{"formula": "Ti3Ru", "sg": "Fm-3m", "xc": "rVV10", "remark": "doubtful", "E − E(Immm) [meV/atom]": 115.5}